First-principles data

an antipolar Pbca Hf0.5Zr0.5O2 (001) slab in vacuum (6 cation layers) (indexed on a 10.0 × 5.2 × 5.1 Å cell, Hf and Zr in alternate planes, bare, doped with 1 Ti for Hf per 53 Å² cell, dopants in the second cation layer) was studied in LDA on r2SCAN+rVV10 geometries (remark: the same calculation in r2SCAN+rVV10 missed its lab check; includes a lasting rearrangement of the host), where its dopant segregation energy from the center of the film (negative when segregation is favored) equals -0.117 eV per Ti.